First-principles data

hydrolysis of Si(OH)3–N(CH3)2 (a cluster mimicking SiCN) at the Si–N bond promoted by H3PO4(aq), explicit solvation by 3 further H2O, 1 mol dm⁻³ etchant, by an associative mechanism
functional: ωB97M-V/C-PCM//B3LYP-D4
remark: this method missed its lab check; in ωB97M-V/SMD it lies below a neighboring minimum, so is no barrier from that side
Gibbs free energy of the second transition state (H transfer) relative to the separated reactants at 25 °C: -4.4 kJ mol⁻¹

aqueous-phase hydrolysis of the Ge-O linkage by water in the Ge(OH)2F-OGe(OH)3 cluster representing GeO2, 3 additional explicit water molecules, pure water, associative mechanism
functional: PBE0-D3(BJ)/SMD//B3LYP-D4
remark: this method missed its lab check; in ωB97M-V/SMD it lies below a neighboring minimum, so is no barrier from that side
Gibbs free energy of the second transition state (H transfer) relative to the separated reactants at 25 °C: -2.4 kJ mol⁻¹

the aqueous oxidation of the Ge-Si bond of Ge(SiH3)(OH)2-SiH3 (a cluster model of SiGe) by HO2⁻, no further explicit waters, etchant at 1 mol/L, multistep oxidation
functional: LC-ωPBE-D3(BJ)/SMD//B3LYP-D4
remark: this method missed its lab check; no saddle was found, so a constrained structure stands in for it; with so few waters the separated reactants lie too high, so the etchant seems too reactive
Gibbs energy at 25 °C of the second transition state, where the germanium–silicon bond breaks, referenced to infinitely separated reactants: -0.5 kJ mol⁻¹

aqueous-phase hydrolysis of the Ga-P linkage by water in the Ga(OH)2(H2O)-PH2 cluster representing GaP, model with 2 extra explicit waters, bond hydrolysis in pure water
functional: ωB97M-V/C-PCM//B3LYP-D4
remark: this method missed its lab check; in ωB97M-V/SMD it lies below a neighboring minimum, so is no barrier from that side; includes the metal's uptake of water; the metal may hold too few waters
Gibbs energy at 25 °C of the second transition state, where the gallium–phosphorus bond breaks, referenced to infinitely separated reactants: -3.3 kJ mol⁻¹

the aqueous oxidation of the Si-C bond of SiF3-CH3 (a cluster model of a low-k organosilicate) by peracetic acid, 3 further explicit waters, etchant at 1 mol/L, multistep oxidation
functional: ωB97M-V/SMD//B3LYP-D4
remark: this method missed its lab check; probably too high, as this functional overestimates saddles with a long O-O bond
Gibbs energy of the second transition state relative to the separated reactants (C-O forms, Si-C breaks and O-O breaks, 25 °C): 138.8 kJ/mol

cleavage of the Hf–O bond by H2O2 (O–O bond retained) in water for the Hf(OH)2F-OHf(OH)3 cluster model of HfO2, explicit solvation by 3 further H2O, 1 mol dm⁻³ etchant, mechanism in which the metal first coordinates the new ligand
functional: ωB97M-V/C-PCM//B3LYP-D4
remark: this method missed its lab check; in ωB97M-V/SMD it lies below a neighboring minimum, so is no barrier from that side; includes the metal's uptake of water; the metal may hold too few waters; forms with a further bridge, which can be much lower, were left out
Gibbs free energy of the second transition state (H transfer) relative to the separated reactants at 25 °C: -125.5 kJ mol⁻¹
Gibbs energy of the fourth transition state relative to the separated reactants (Hf-O forms and H transfer, 25 °C): -97.6 kJ/mol

Si–Ge bond cleavage in SiH3-GeH3 (a cluster model of SiGe) by HF2⁻ in aqueous solution, explicit solvation by 3 further H2O, 1 mol dm⁻³ etchant, by an associative mechanism
functional: ωB97M-V/SMD//B3LYP-D4
remark: this method missed its lab check; no saddle was found, so a constrained structure stands in for it
Gibbs energy at 25 °C of the second transition state, where the silicon–germanium bond breaks, referenced to infinitely separated reactants: 67.3 kJ mol⁻¹

the aqueous cleavage of the Si-O bond of Si(OSiH3)2(CH3)-OSiH3 (a cluster model of a low-k organosilicate) by water (helped by NH4⁺), 3 further explicit waters, etchant at 1 mol/L, associative path
functional: LC-ωPBE-D3(BJ)/SMD//B3LYP-D4
remark: this method missed its lab check; in ωB97M-V/SMD it lies below a neighboring minimum, so is no barrier from that side
ΔG_TS2 (Si-O breaking + H transfer, T = 25 °C, relative to the free reactants): 101.0 kJ mol⁻¹

aqueous cleavage of the Si-O bond of Si(OSiH3)2(SiH3)-OSiH3 (a cluster model of silicon's native oxide) by water, 3 additional explicit water molecules, pure water, associative mechanism
functional: ωB97M-V/SMD//B3LYP-D4
remark: this method missed its lab check; in ωB97M-V/SMD it lies below a neighboring minimum, so is no barrier from that side
ΔG_TS2 (Si-O breaking + H transfer, T = 25 °C, relative to the free reactants): 73.4 kJ mol⁻¹

Sn-O bond breaking by H3PO4(aq) in SnO2 modeled as a Sn(OH)3-OSn(OH)3 cluster, explicit solvation by 3 further H2O, 1 mol dm⁻³ etchant, mechanism in which the metal first coordinates the new ligand
functional: ωB97M-V/C-PCM//B3LYP-D4
remark: this method missed its lab check; in ωB97M-V/SMD it lies below a neighboring minimum, so is no barrier from that side; includes the metal's uptake of water; the metal may hold too few waters; forms with a further bridge, which can be much lower, were left out
Gibbs energy ΔG at 25 °C of transition state 2 (2 hydrogen transfers) referenced to infinitely separated reactants: -40.6 kJ mol⁻¹
ΔG‡ for Sn-O bond cleavage via TS3 measured from the separated reactants at 25 °C: -49.6 kJ mol⁻¹

Sn–O bond cleavage in Sn(OH)2F-OSn(OH)3 (a cluster model of SnO2) by HF together with H3O⁺ in aqueous solution, reactants plus 3 explicit H2O, preformed etchant complex conc. 1 M, incoming group attaches to the metal first
functional: LC-ωPBE-D3(BJ)/SMD//B3LYP-D4
remark: this method missed its lab check; in ωB97M-V/SMD it lies below a neighboring minimum, so is no barrier from that side; includes the metal's uptake of water; the metal may hold too few waters; forms with a further bridge, which can be much lower, were left out
Gibbs energy ΔG at 25 °C of transition state 2 (2 hydrogen transfers) referenced to infinitely separated reactants: -100.3 kJ mol⁻¹

splitting of the Si–Br bond in SiH2(SiH3)–Br (a cluster mimicking Si after halogen-based etching) on reaction with HF under aqueous conditions, explicit solvation by 3 further H2O, 1 mol dm⁻³ etchant, by an associative mechanism
functional: ωB97M-V/C-PCM//B3LYP-D4
remark: this method missed its lab check; no saddle was found, so a constrained structure stands in for it
Gibbs energy at 25 °C of the second transition state, where the silicon–bromine bond breaks, referenced to infinitely separated reactants: 26.9 kJ mol⁻¹

the aqueous cleavage of the Si-Ge bond of SiH2(GeH3)-GeH3 (a cluster model of SiGe) by OH⁻, 3 further explicit waters, etchant at 1 mol/L, associative path
functional: DLPNO-CCSD(T)/CBS//B3LYP-D4 plus ωB97M-V/SMD solvation
remark: this method missed its lab check; no saddle was found, so a constrained structure stands in for it; in ωB97M-V/SMD it lies below a neighboring minimum, so is no barrier from that side
Gibbs energy at 25 °C of the second transition state, where the silicon–germanium bond breaks, referenced to infinitely separated reactants: 28.6 kJ mol⁻¹

the aqueous cleavage of the Si-O bond of Si(OH)3-OSiH3 (a cluster model of SiO2) by HF, 2 further explicit waters, etchant at 1 mol/L, associative path
functional: ωB97M-V/SMD//B3LYP-D4
remark: this method missed its lab check; in ωB97M-V/SMD it lies below a neighboring minimum, so is no barrier from that side
Gibbs free energy of the second transition state (H transfer) relative to the separated reactants at 25 °C: 44.4 kJ mol⁻¹
ΔG‡ for Si-O bond cleavage via TS3 measured from the separated reactants at 25 °C: 38.2 kJ mol⁻¹

Si–O bond-breaking reaction between the F⁻ ion and SiH3-OH under aqueous conditions, explicit solvation by 3 further H2O, 1 mol dm⁻³ etchant, by an associative mechanism
functional: LC-ωPBE-D3(BJ)/SMD//B3LYP-D4
remark: this method missed its lab check; no saddle was found, so a constrained structure stands in for it
ΔG_TS2 (Si-O breaking + H transfer, T = 25 °C, relative to the free reactants): 86.7 kJ mol⁻¹

splitting of the germanium model compound Ge(GeH3)F2-GeH3 at the Ge-Ge bond by the HF2⁻ anion in water, explicit solvation by 3 further H2O, 1 mol dm⁻³ etchant, by an associative mechanism
functional: ωB97M-V/SMD//B3LYP-D4
remark: this method missed its lab check; the vibrations don't confirm a saddle
Gibbs energy of the second transition state relative to the separated reactants (Ge-F forms, Ge-Ge breaks and H transfer, 25 °C): 127.8 kJ/mol

Si–C bond hydrolysis of the low-k SiCOH model cluster Si(CH3)3-CH3 in liquid water, 3 further explicit waters, in pure water, dissociative path
functional: ωB97M-V/C-PCM//B3LYP-D4
remark: this method missed its lab check; no saddle was found, so a constrained structure stands in for it
ΔG‡ of TS2 (Si–O bond making with H transfer, 25 °C) measured from the separated reactants: 232.7 kJ mol⁻¹

cleavage of the B–O bond in the borosilicate glass model cluster BF2-OSi(OH)3 by aqueous H3PO4, explicit solvation by 3 further H2O, 1 mol dm⁻³ etchant, by an associative mechanism
functional: ωB97M-V/C-PCM//B3LYP-D4
remark: this method missed its lab check; in ωB97M-V/SMD it lies below a neighboring minimum, so is no barrier from that side
Gibbs energy ΔG at 25 °C of transition state 2 (2 hydrogen transfers) referenced to infinitely separated reactants: -14.6 kJ mol⁻¹

OH⁻ attack on the germanium model cluster GeH(GeH3)F-H in water with cleavage of the Ge–H bond, explicit solvation by 3 further H2O, 1 mol dm⁻³ etchant, by an associative mechanism
functional: r2SCAN-D4/SMD//B3LYP-D4
remark: this method missed its lab check; no saddle was found, so a constrained structure stands in for it
Gibbs energy at 25 °C of the second transition state, where the germanium–hydrogen bond breaks, referenced to infinitely separated reactants: 87.7 kJ mol⁻¹

the aqueous cleavage of the B-O bond of B(OH)2-OSi(OH)3 (a cluster model of borosilicate glass) by H3PO4 with H3O⁺, 3 further explicit waters, etchant at 1 mol/L, its parts already together, associative path
functional: LC-ωPBE-D3(BJ)/SMD//B3LYP-D4
remark: this method missed its lab check; in ωB97M-V/SMD it lies below a neighboring minimum, so is no barrier from that side
Gibbs free energy of the second transition state (H transfer) relative to the separated reactants at 25 °C: 46.4 kJ mol⁻¹
ΔG‡ for B-O bond cleavage via TS3 measured from the separated reactants at 25 °C: 51.4 kJ mol⁻¹

aqueous reaction of H3PO4 with SiF3–NH2 (a molecular model of silicon nitride) to cleave the Si–N linkage, explicit solvation by 3 further H2O, 1 mol dm⁻³ etchant, by an associative mechanism
functional: LC-ωPBE-D3(BJ)/SMD//B3LYP-D4
remark: this method missed its lab check; in ωB97M-V/SMD it lies below a neighboring minimum, so is no barrier from that side
Gibbs free energy of the second transition state (H transfer) relative to the separated reactants at 25 °C: 10.9 kJ mol⁻¹

the aqueous cleavage of the Si-Si bond of SiH2(SiH3)-SiH3 (a cluster model of silicon) by HO2⁻ (keeping its O-O bond), 3 further explicit waters, etchant at 1 mol/L, associative path
functional: r2SCAN-D4/SMD//B3LYP-D4
remark: this method missed its lab check; no saddle was found, so a constrained structure stands in for it
ΔG_TS2 (Si-Si breaking, T = 25 °C, relative to the free reactants): 71.9 kJ mol⁻¹

Y-O bond breaking by HF(aq) in Y2O3 modeled as an Y(OH)F(H2O)-OY(OH)2(H2O) cluster, explicit solvation by 3 further H2O, 1 mol dm⁻³ etchant, mechanism in which the metal first coordinates the new ligand
functional: ωB97M-V/SMD//B3LYP-D4
remark: this method missed its lab check; in ωB97M-V/SMD it lies below a neighboring minimum, so is no barrier from that side; includes the metal's uptake of water; the metal may hold too few waters; forms with a further bridge, which can be much lower, were left out
Gibbs energy ΔG at 25 °C of transition state 2 (2 hydrogen transfers) referenced to infinitely separated reactants: -85.0 kJ mol⁻¹

SiF-Si bond cleavage on model Si(111) (corner of a Si10 cage, H caps, etchant: OH⁻, solvent: water), explicit solvation by 3 further H2O, 1 mol dm⁻³ etchant, by an associative mechanism
functional: LC-ωPBE-D3(BJ)/SMD//B3LYP-D4
remark: this method missed its lab check; no saddle was found, so a constrained structure stands in for it
ΔG_TS2 (Si-Si breaking, T = 25 °C, relative to the free reactants): 28.8 kJ mol⁻¹

Si–N bond cleavage by F⁻ in the silicon nitride cluster model SiF3-NHSiH3 in aqueous solution, no further explicit waters, etchant at 1 mol/L, associative path
functional: ωB97M-V/SMD//B3LYP-D4
remark: this method missed its lab check; no saddle was found, so a constrained structure stands in for it; with so few waters the separated reactants lie too high, so the etchant seems too reactive
Gibbs energy at 25 °C of the second transition state, where the silicon–nitrogen bond breaks, referenced to infinitely separated reactants: 104.9 kJ mol⁻¹

the aqueous cleavage of the Si-O bond of Si(OH)2-O in the ring Si(OH)2O(SiH2O)3 (a cluster model of SiO2) by water, 3 further explicit waters, in pure water, associative path
functional: r2SCAN-D4/SMD//B3LYP-D4
remark: this method missed its lab check; in ωB97M-V/SMD it lies below a neighboring minimum, so is no barrier from that side
Gibbs energy ΔG at 25 °C of transition state 2 (2 hydrogen transfers) referenced to infinitely separated reactants: 67.5 kJ mol⁻¹
Gibbs energy ΔG at 25 °C of transition state 3 (silicon–oxygen bond cleavage accompanied by hydrogen transfer) referenced to infinitely separated reactants: 76.1 kJ mol⁻¹

H3PO4-assisted hydrolysis of the Si–N bond in the silicon nitride cluster model SiH(OH)2-NHSiH3 in aqueous solution, explicit solvation by 3 further H2O, 1 mol dm⁻³ etchant, by an associative mechanism
functional: PBE0-D3(BJ)/SMD//B3LYP-D4
remark: this method missed its lab check; in ωB97M-V/SMD it lies below a neighboring minimum, so is no barrier from that side
Gibbs free energy of the second transition state (H transfer) relative to the separated reactants at 25 °C: 11.9 kJ mol⁻¹

Si-N bond breaking by acid hydrolysis (H3O⁺ in water, Si3N4 cluster model Si(OH)3-NH2), explicit solvation by 6 further H2O, 1 mol dm⁻³ etchant, by an associative mechanism
functional: ωB97M-V/SMD//B3LYP-D4
remark: this method missed its lab check; in ωB97M-V/SMD it lies below a neighboring minimum, so is no barrier from that side
Gibbs free energy of the second transition state (H transfer) relative to the separated reactants at 25 °C: -13.8 kJ mol⁻¹

Ge(GeH3)F2-GeH3 + HO2⁻ reaction (aqueous Ge-Ge oxidation, cluster model of Ge), stepwise oxidation mechanism, 3 additional explicit waters, etchant concentration 1 mol/L
functional: ωB97M-V/SMD//B3LYP-D4
remark: this method missed its lab check; probably too high, as this functional overestimates saddles with a long O-O bond
ΔG(TS2) vs. separated reactants (Ge–O formation, Ge–Ge and O–O scission, H transfer, 25 °C): 56.9 kJ mol⁻¹

aqueous reaction of HF with Si(NH2)(OH)2–NHSiH3 (a molecular model of silicon nitride) to cleave the Si–N linkage, explicit solvation by 3 further H2O, 1 mol dm⁻³ etchant, by an associative mechanism
functional: DLPNO-CCSD(T)/CBS//B3LYP-D4 plus ωB97M-V/SMD solvation
remark: this method missed its lab check; in ωB97M-V/SMD it lies below a neighboring minimum, so is no barrier from that side
Gibbs free energy of the second transition state (H transfer) relative to the separated reactants at 25 °C: 16.9 kJ mol⁻¹
ΔG(TS3, 2 H transfers) vs. separated reactants at 25 °C: 19.6 kJ mol⁻¹

cleavage by HF in water of the Si–N bond of a corner SiH-NH unit in the silicon nitride cage cluster Si4(NH)6 with its remaining corners capped by H, explicit solvation by 3 further H2O, 1 mol dm⁻³ etchant, by an associative mechanism
functional: ωB97M-V/SMD//B3LYP-D4
remark: this method missed its lab check; in ωB97M-V/SMD it lies below a neighboring minimum, so is no barrier from that side
Gibbs energy at 25 °C of the second transition state, where the silicon–nitrogen bond breaks, referenced to infinitely separated reactants: -54.3 kJ mol⁻¹